PET-MAD-S 1.6 (machine-learned potential) run on ordered Sn0.5Ge0.2Si0.3 (space group R3m), [0001] axis strained uniaxially by +3% finished: strain energy per atom = 7.106 meV/atom, uniaxial normal stress (compression negative) = 2.629 GPa
DFT (PBE) run on epsilon-FeSi, +0.5% isotropic strain within the (111) plane finished: strain energy per atom = 0.748 meV/atom, average in-plane stress (tensile positive) = 2.334 GPa